Calculated properties

A Ga atom (bonded to 4 O; 3.59 Å from the defect) at an O vacancy holding one H (charge +1; as H on metal; the missing O was bonded to 1 Ga and 3 Zn; nearest metals Zn at 1.7 Å, Zn at 1.9 Å, Zn at 2.2 Å, Ga at 2.9 Å and Zn at 2.9 Å) in amorphous In-Ga-Zn oxide (In:Ga:Zn = 1:3:6) was studied in LAK on r2SCAN geometries (remark: such values missed their lab check; a learned potential made the glass), where its ⁷¹Ga quadrupole coupling constant (C_Q) equals 11.6 MHz.
Within r²SCAN, a Ga atom (bonded to 4 O; 1.77 Å from the defect) at an O vacancy (charge +2; the missing O was bonded to 2 In and 1 Ga; nearest metals Ga at 1.8 Å, In at 2.5 Å, In at 2.6 Å, In at 2.9 Å and In at 3.4 Å) in amorphous In-Ga oxide (In:Ga = 2:1) (remark: such values missed their lab check; a learned potential made the glass; includes a lasting rearrangement of the glass) is found to have a ⁷¹Ga quadrupole coupling constant (C_Q) of 22.8 MHz and an asymmetry parameter of the nuclear quadrupole interaction of 0.70.
Within HSE06 on r2SCAN geometries, a Ga atom (bonded to 4 O at 1.78 to 1.88 Å) in amorphous In-Ga-Zn-O (In:Ga:Zn = 1:3:2) (sample 3, generated by quenching, no defect introduced) (remark: such values missed their lab check; a learned potential made the glass) is found to have a ⁷¹Ga quadrupole coupling constant (C_Q) of -19.4 MHz.
Within r²SCAN, a Ga atom (bonded to 4 O; 3.54 Å from the defect) at an O vacancy (charge +2; the missing O was bonded to 2 In and 2 Zn; nearest metals Zn at 1.8 Å, Zn at 2.1 Å, In at 2.3 Å, In at 2.7 Å and Ga at 3.3 Å) in amorphous In-Ga-Zn-O (In:Ga:Zn = 2:1:1) (remark: such values missed their lab check; a learned potential made the glass; includes a lasting rearrangement of the glass) is found to have a ⁷¹Ga quadrupole coupling constant (C_Q) of 9.7 MHz and an asymmetry parameter of the nuclear quadrupole interaction of 0.26.
A Ga atom (neighbours O at 1.85, 1.85 and 1.91 Å; H at 1.55 Å; nearest metal Ga at 2.73 Å; 1.55 Å from the defect) at interstitial H (charge -1; as H on metal; nearest metals Ga at 1.5 Å, Ga at 2.0 Å, Ga at 3.2 Å, Zn at 3.3 Å and Ga at 3.6 Å) in amorphous Ga-Zn oxide (Ga:Zn = 5:1) was studied in LAK on r2SCAN geometries (remark: such values missed their lab check; a learned potential made the glass; usually not the lowest form at this charge; includes a lasting rearrangement of the glass; the sign means little, as η is near 1), where its ⁷¹Ga quadrupole coupling constant (C_Q) equals -24.9 MHz and its asymmetry parameter of the nuclear quadrupole interaction equals 0.96.
A Ga atom (bonded to 4 O; 3.89 Å from the defect) at an O vacancy holding one H (charge +1; as H on metal; the missing O was bonded to 1 In, 1 Ga and 1 Zn; nearest metals Ga at 1.8 Å, Zn at 1.9 Å, In at 2.2 Å, Zn at 3.2 Å and Ga at 3.2 Å) in amorphous InGaZnO4 generated with a cooling rate of 270 K/ps was studied in r²SCAN (remark: such values missed their lab check; a learned potential made the glass), where its ⁷¹Ga quadrupole coupling constant (C_Q) equals -14.7 MHz and its asymmetry parameter of the nuclear quadrupole interaction equals 0.78.
A Ga atom (bonded to 4 O; 3.48 Å from the defect) at interstitial H (charge -1; as a hydroxyl; nearest metals In at 2.4 Å, Zn at 2.5 Å, In at 2.6 Å, Zn at 2.6 Å and Ga at 3.5 Å) in amorphous In-Ga-Zn oxide (In:Ga:Zn = 1:1:4) was studied in HSE06 on r2SCAN geometries (remark: such values missed their lab check; a learned potential made the glass; it may ionize in a larger cell; metals trap two of the electrons, and in HSE06 such forms are almost never as stable as charge +1; the sign means little, as η is near 1), where its ⁷¹Ga quadrupole coupling constant (C_Q) equals -17.7 MHz.
Within HSE06 on r2SCAN geometries, a Ga atom (neighbours O at 1.81, 1.83, 1.86 and 1.98 Å; nearest metal Zn at 2.98 Å; 2.7 Å from the defect) at interstitial H (charge +1; as a hydroxyl; nearest metals Zn at 2.4 Å, Zn at 2.4 Å, Zn at 2.5 Å, Ga at 2.6 Å and Ga at 2.7 Å) in amorphous ternary oxide containing gallium and zinc in a mole ratio of 1 to 1 (remark: such values missed their lab check; a learned potential made the glass; includes a lasting rearrangement of the glass) is found to have a ⁷¹Ga quadrupole coupling constant (C_Q) of 25.9 MHz and an asymmetry parameter of the nuclear quadrupole interaction of 0.74.